{"formula": "bare Ru(0001) surface", "case": "surface Ru atom (bonded to 9 Ru, and to O of the adsorbate; level with the adsorbate-free surface's top heavy atom) beside intact adsorbed tBuOH, at a coverage of 0.99/nm²", "xc": "PBEsol ΔSCF on r2SCAN+rVV10 geometries", "remark": "its lab check passed, but had no case like this", "core-level Ru 3d5/2 binding energy (from the Fermi level, calibrated to one measured line) [eV]": 279.85, "core-level Ru 3d5/2 binding-energy shift (relative to the substrate's own line) [eV]": -0.15}